Calculated properties

## ScAlB2N4 (Pm)
r2SCAN results
formation energy: -1.13 eV atom⁻¹

## LiZn2ScSe4 (I-42m, tetragonal)
r2SCAN results
formation energy: -1.22 eV atom⁻¹

## Ba4O3 (P-43m, cubic)
MACE-MPA-0 (machine-learned potential) results
formation energy: -2.14 eV atom⁻¹

## SnGeSi4 (P3m1, trigonal)
LDA results
remark: doubtful: it includes the strain energy of another functional's geometry
formation energy: 0.10 eV atom⁻¹